Computed values

tetragonal Mn2Fe2Ni intermetallic (I4mm), under uniaxial strain of +1% in the [001] direction, other dimensions fixed / r2SCAN / magnetic moment 2.77 μB per atom